First-principles data

| crystal | space group | system | theory | remark | result |
|---|---|---|---|---|---|
| α-quartz SiO2(10-10) with 7.6 vicinal silanols per nm² | - | Cl atom (bonded to Zr; one of 4 alike) of intact adsorbed ZrCl4, coverage 0.76 per nm² | r2SCAN ΔSCF on r2SCAN+rVV10 geometries | not checked against measurements | Cl 2p3/2 core-level shift (CLS) from the line of Cl bound to Zr in gas-phase ZrCl4 -1.24 eV; Cl 2p3/2 binding-energy shift excluding final-state relaxation, relative to Cl bound to Zr in gaseous ZrCl4 -0.49 eV; electronic relaxation part of the chlorine 2p3/2 XPS shift, referenced to Cl attached to Zr in ZrCl4 vapour -0.75 eV |
| gaseous SbH3 | - | name: antimony trihydride | binary-encounter-Bethe (BEB) theory on G0W0 levels//ωB97X-D3(BJ) | not checked against measurements | position of the maximum in the electron ionisation cross-section 53 eV |
| aqueous [Bi(SO4)2(H2O)6]⁻ | - | distorted dodecahedral, singlet, ligand bound by 2 sulfuryl O; ligand, in any protonation state: sulfate | B3LYP-D4/C-PCM with no outer waters | - | harmonic frequency of the highest-energy normal mode 3816 cm-1 |
| zinc-blende ZnSe | F-43m, no. 216 | Zn-site Cr (Cr_{Zn}), net spin 4 μB at charge 0 and 5 μB at charge -1 | HSE06 | such values missed their lab check | full width at half maximum of the emission band at 0 K for hole capture at charge -1 0.15 eV |
| Ge(100)-(2×1):H, one H per surface dimer atom | - | reaction Ge-H* + Si2Cl6 → Ge-Si(SiCl3)Cl2* + HCl (ligand exchange on a hydrogen-ended surface; SiCl3 = trichlorosilyl), 1.28 nm² cell | transition-state theory on ωB97M-V//r2SCAN+rVV10 | not checked against measurements | base-10 logarithm of the rate constant (s⁻¹) at 300 °C, with the adsorbed state as the initial state -3.1; base-10 logarithm of the rate constant (s⁻¹) at 400 °C, with the adsorbed state as the initial state -0.7 |
| non-crystalline AlF3 | - | reaction Al* + 3 F* + CO(g) → Al vacancy + AlF3(CO)(g) at a top Al atom (originally bonded to 5 F), 1.39 nm² cell | HSE06-D3(BJ)//r2SCAN+rVV10 | not checked against measurements; one site of one small amorphous model | ΔE_rxn per atom removed (overall reaction) 3.24 eV |
| cubic Al3Sc (scandium trialuminide) | Pm-3m, no. 221 | suspended 2.15 nm diameter [111]-oriented nanowire, 151 atoms per repeat, as Al113Sc38 | RPBE on rescaled r2SCAN geometries | this method missed its lab check on elements' work functions | Φ 3.68 eV |
| transition state of the gas-phase ligand exchange B(CH3)3 + SiH3N(CH3)2 → B(CH3)2(N(CH3)2) + SiH3CH3 | - | singlet path | ωB97X-D3(BJ) | - | length of the B-C bond being cleaved 1.92 angstrom; Mayer bond order (MBO) of the B–C bond being broken 0.64; length of the Si-N bond being cleaved 1.96 angstrom; Mayer bond order (MBO) of the Si–N bond being broken 0.58; bond-forming B···N distance 1.57 angstrom; MBO(B···N) for the bond being formed 0.79 |
| beta-gallium sesquioxide | C2/m, no. 12 | O interstitial (O_{i}), net spin 1 μB at charge -1 and 0 μB at charge -2, in a metastable form at charge -2 | HISS | one charge is never the lowest (negative U); one vibration describes it poorly; the host also self-traps holes; such values missed their lab check | full width at half maximum of the emission band at 0 K for hole capture at charge -2 0.51 eV |
| wurtzite AlN | P63mc | Ca on Al's site next to Mg on Al's site, charge -1, spin 1/2, about Cs symmetry, nucleus: Al with 4 N at 1.87 to 1.90 Å, 4.5 Å from the atom with the most spin, mean of 2 alike | PBEsol on HSE06 geometries | - | ²⁷Al quadrupolar coupling constant 2.24 MHz; spin-up minus spin-down electron count in the atom's Voronoi cell 0.005 electrons |
| conversion of SiF3(SiH2SiH3) and H2O to SiF3(OH) and Si2H6 in an aqueous medium | - | undissociated molecules at 1 mol/L in pure water, no explicit solvent | PBE0-D3(BJ)/SMD//B3LYP-D4 | checked against only a few measurements | Gibbs free energy of reaction at 25 °C -99.9 kJ/mol |
| amorphous indium gallium zinc oxide with an atomic ratio of In:Ga:Zn = 2:1:3 | - | O atom (bonded to 1 In and 3 Zn; to 1 In and 2 Zn without the defect; 2.99 Å from the defect) at an O vacancy holding two H (charge +2; as one H on metal and a hydroxyl; the missing O was bonded to 1 Ga and 3 Zn; nearest metals Zn at 1.9 Å, Zn at 2.0 Å, Zn at 2.3 Å, Ga at 3.1 Å and Zn at 3.4 Å) | r2SCAN | not checked against measurements; a learned potential made the glass; without the cell's charged background, about 0.2 eV higher per unit of positive charge; with the core hole its sign may differ | initial-state ΔBE(O 1s) vs. the O mean in the defect-free film 0.09 eV; O 1s binding energy shift without final-state effects, relative to the same atom in the absence of the defect 0.28 eV |
| clean, distorted cubic TaN(100) surface | - | F atom (bonded to Ta of the surface) of adsorbed atomic F, coverage 0.65 per nm² | r2SCAN on r2SCAN+rVV10 geometries | the thin slab distorts; the surface is metastable, as it has a lower form | initial-state Bader charge of F (no core hole) -0.70 e; Bader charge on F in the core-hole state, including the charge of the hole -0.01 e; core-hole-induced increase in the adsorbate's Bader electron count (overestimates CT) 0.31 |
| cleavage of RhCl(CO)2* into Rh(CO)2* and Cl* on RhAl(110) with Al/Rh termination and 5.9 preadsorbed Cl per nm² | - | 1.01 nm² cell | RPBE//rev-vdW-DF2 | the saddle has no imaginary mode on a rigid slab; the clean surface's value is doubtful | transition-state energy relative to that on the clean surface, both referenced to the gas phase 1.56 eV |
| monoclinic hafnium(IV) oxide | - | pair made of Hf-site W and a H interstitial defect (W_{Hf}–H_{i}), net spin 0 μB at charge +3 and 1 μB at charge +2 | HSE06 + one-dimensional multiphonon theory | the pair isn't bound at some charges; from an extrapolated curve; other routes probably dominate; such values missed their lab check badly, and real capture can be far faster | direct nonradiative multiphonon electron capture cross section at T = 300 K, initial charge state +3 2.6e-23 cm²; direct nonradiative multiphonon electron capture cross section at T = 150 K, initial charge state +3 5.1e-24 cm²; direct nonradiative multiphonon electron capture cross section at T = 450 K, initial charge state +3 3e-22 cm²; direct multiphonon electron capture coefficient at 300 K for the defect in charge state +3 2.4e-16 cm³/s; thermal activation energy of σn near 300 K, electron capture at q = +3 0.12 eV |
| amorphous indium gallium zinc oxide with an atomic ratio of In:Ga:Zn = 1:3:6 | - | Zn atom (bonded to 4 O at 1.91 to 2.08 Å), defect-free, quenched sample 6 | r2SCAN with semicore states | such values missed their lab check; a learned potential made the glass | nuclear quadrupole coupling constant C_Q of ⁶⁷Zn -23.7 MHz |
| the reaction Cu(hfac)(cod)* → Cu(cyclo[CCH2CH2CHCHCH2CH2CH])(hfac)* + H* on Al-terminated θ-CuAl2(001) precovered with 13.7 H per nm² | - | 1.83 nm² cell, cod: 1,5-cyclooctadiene, hfac: hexafluoroacetylacetonate | RPBE//rev-vdW-DF2 | the barrier may be too high, as the path starts above the reactants' lowest state; the surface itself rearranges; the layer rearranges into a higher form than its reference, and a lower one may exist; may include a further rebuilding of the surface; a lower path, on which other bonds change too, may exist; any barrier to entering the layer is left out | ETS relative to the gas-phase reactant 2.68 eV |
| tetragonal strontium titanium trioxide | - | Ti-site Ag (Ag_{Ti}), charge 0, spin 1/2, about C1 symmetry, nucleus: Ag with 6 O at 1.97 to 2.11 Å, part of the defect and with the most spin | HSE06 | this charge is never the stable one; some of the distortion may be the host's own | spin-up minus spin-down electron count in the atom's Voronoi cell 0.370 electrons; atomic s spin population ρs (PAW sphere) -0.003 electrons; p-projected spin magnetization within the atom's PAW sphere -0.006 electrons; d-orbital spin population in the atom's PAW sphere 0.386 electrons |
| clean Si(001) 2×1 | - | reaction SiH2Cl2(g) → SiHCl2* + H* (dissociative adsorption) at the two atoms of one dimer (bare Si and bare Si), 2.36 nm² cell | RPBE//r2SCAN+rVV10 | not checked against measurements | adsorption energy before reaction (negative if bound) 0.27 eV |
| ZrO2:Ce (Pca2₁, Ce on 12.5% of cation sites) | - | (001) film at 0% biaxial strain, one quasi-random Zr28Ce4O64 cell, uniform polarization reversal with the polar and spacer layers swapping roles | r2SCAN+rVV10 | - | transition-state cell volume normalised by the number of cation sites 34.89 Å³; calculated bandgap energy (at the transition state) 2.49 eV |
| CoSi | P213 | free-standing 1.35 nm diameter [110] nanowire, 84 atoms per repeat, as Co42Si42, 300 K, current along the wire | PBEsol on rescaled r2SCAN geometries | not checked against measurements | G_ball 1.84 G₀; conductance per unit cross-section in the ballistic limit 0.100 ×10¹⁵ S/m²; ballistic G/A as a fraction of the bulk value 1.31; conductivity normalised by its bulk value at the same constant τ 0.435; ratio of majority-spin to total ballistic conductance 47 % |
| lone Au adatom on stepped Pd(111) at the B step (triangular microfacet) | - | - | RPBE | the same calculation in r2SCAN+rVV10 missed its lab check on metal adatoms; the slab's magnetism may be an artefact | energy change on adsorbing a free atom at the step's foot (negative if bound) -2.665 eV |
| clean InAs(110) | - | reaction GaCl3(g) → GaCl2* + Cl* (dissociative adsorption; GaCl2 goes to the As atom and Cl to the In atom) at two bonded surface atoms (bare In and bare As), 1.57 nm² cell | transition-state theory on rev-vdW-DF2//r2SCAN+rVV10 | r2SCAN+rVV10 missed its lab check on barriers | base-10 logarithm of the rate constant (s⁻¹) at 400 °C, with the adsorbed state as the initial state 7.2; base-10 logarithm of the rate constant (s⁻¹) at 550 °C, with the adsorbed state as the initial state 8.3; base-10 logarithm of the rate constant (s⁻¹) at 700 °C, with the adsorbed state as the initial state 9.0 |
| amorphous InGaZnO4 of low density (5.24 g/cm³) | - | O atom (bonded to 1 In and 2 Ga; 3.73 Å from the defect) at an O vacancy with one H 3.7 Å away (charge -1; as H on metal; the missing O was bonded to 1 In and 2 Zn; the metals nearest to the vacant site are In at 1.7 Å, Zn at 1.8 Å, Zn at 1.9 Å, Zn at 2.5 Å and Zn at 3.2 Å) | HSE06 on r2SCAN geometries | such values missed their lab check; a learned potential made the glass; metals trap two of the electrons, and in HSE06 such forms are almost never as stable as charge +1 | C_Q(¹⁷O) -5.20 MHz |
| Mo on Hf's site in a stack of monoclinic HfO2(010) between Mo(110) electrodes | - | 10.4 Å from the electrode's outer plane at interface 1, in the monoclinic HfO2, at a site bonded to 7 O, 9.4×10¹³ per cm² | r2SCAN | one site in one model; another charge is nearly as low | defect charge state with EF aligned to the electrode Fermi level -1 e; Bader charge transfer from defect to electrode, in electrons gained by the electrode -0.23; charge state of the Mo atom by Bader charge partitioning 1.96 e; distance from the Mo atom to its nearest bonded neighbour, O 2.020 angstrom |
| aqueous cleavage of the Hf-O bond of HfF3-OSi(OH)3 (a cluster model of a silicate of Hf) by water | - | 3 further explicit waters, in pure water, hydrolysis | LC-ωPBE-D3(BJ)/SMD//B3LYP-D4 | this method missed its lab check; the change with temperature is unreliable; the metal has fewer neighbors than in many solids, so may react far more easily than its film; the metal may hold too few waters; ωB97M-V's barriers on metals are below measured ones; forms with a further bridge, which can be much lower, were left out | per-bond log10 TST rate (rate in s⁻¹) in water alone at T = 80 °C 3.6; per-bond log10 TST rate (rate in s⁻¹) in water alone at T = 160 °C 5.2 |
| gaseous In(CH2SiMe3)Cl2 | - | name: dichloro(trimethylsilylmethyl)indium | binary-encounter-Bethe (BEB) theory on G0W0 levels//ωB97X-D3(BJ) | not checked against measurements | ionization rate constant Kiz for Maxwellian electrons at Te = 2 eV 5.4e-16 m³/s; ionization rate constant Kiz for Maxwellian electrons at Te = 3 eV 5e-15 m³/s; ionization rate constant Kiz for Maxwellian electrons at Te = 5 eV 3.5e-14 m³/s; ionization rate constant Kiz for Maxwellian electrons at Te = 10 eV 1.9e-13 m³/s |
| the reaction HCOOH* → CHOH* + O* on Rh(211) precovered with 1.7 (MeCp) per nm² | - | 1.78 nm² cell | r2SCAN+rVV10//rev-vdW-DF2 | the same calculation in rev-vdW-DF2 missed its lab check on clean surfaces' barriers; the layer has a lower arrangement that the search missed; any barrier to entering the layer is left out; the slab's lower magnetic state isn't used | ETS relative to the gas-phase reactant -0.33 eV |
| gas-phase ligand exchange Ru(acac)2(CO)2 + AlH3 → RuH(acac)(CO)2 + AlH2(acac) | - | acac: acetylacetonate | ωB97X-D3(BJ) (ωB97X-V for some structures) | - | entropy change at 298 K and 1 bar from the separated reactants to the singlet activated complex of step 1 of 2 -156.2 J/(mol K); ZPE correction to the TS enthalpy relative to the isolated reactants (singlet surface, step 1 of 2) 4.5 kJ/mol |
| beta-Si3N4 | P63/m | Tc on Si's site, net spin 2 μB at charge -3 and 3 μB at charge -4, in a metastable form at charge -3 | HISS | one charge is never the lowest (negative U); an unsure charge correction; one vibration describes it poorly; such barriers missed their lab check, and real ones can be far lower | electron capture barrier Eb (classical, CCD, initial charge state q = -3) 1.23 eV; nonradiative electron capture barrier in the Marcus approximation, charge state -3 before capture 0.27 eV; Eb (Marcus), hole capture, q = -4 1.15 eV |
| Ru36Si54O10 (amorphous) | - | melt-quenched, atoms at rest | r2SCAN + Kubo-Greenwood on PBEsol geometries | this method missed its lab check on glasses; the true value may be far higher, owing to localization; glasses richer in Si come out far too low; its elements have begun to separate, so it may depend on the cell's size; a learned potential made the glass | residual resistivity ρ0 618 μΩ·cm |
| non-crystalline In-Ga oxide of metal composition In:Ga = 3:1 | - | In atom (bonded to 5 O and 1 H; to 5 O without the defect; 2.00 Å from the defect) at an O vacancy holding one H (charge +1; as H on metal; the missing O was bonded to 3 In; nearest metals In at 2.2 Å, In at 2.5 Å, In at 2.6 Å, In at 2.8 Å and Ga at 3.0 Å) | r2SCAN | not checked against measurements; a learned potential made the glass; without the cell's charged background, about 0.2 eV higher per unit of positive charge; with the core hole its sign may differ | initial-state ΔBE(In 1s) vs. the In mean in the defect-free film 0.34 eV; In 1s binding energy shift without final-state effects, relative to the same atom in the absence of the defect -0.03 eV |